Simulation summary

- TaNiSi [P-62m], (10-10) surface, 5.3 Å film: BEEF-vdW work function 4.2 eV
- InBi [Pmmn], (010) surface, 16.9 Å film: DFT-LDA density of states within about 0.2 eV of the Fermi level 0.462 states/eV per atom
- Nb3Al5 [P4/mmm], Fe_{Al} (next to 6 Al and 6 Nb), site fraction 1/20: DFT (PBEsol) density of states within about 0.4 eV of the Fermi level 0.472 states/eV per atom, spin polarisation near the Fermi level -12.30 %, largest spin moment on one atom 1.822 μB
- Rb2In2PoTe [P-1]: PET-MAD-S 1.6 (machine-learned potential) volume 40 Å³ per atom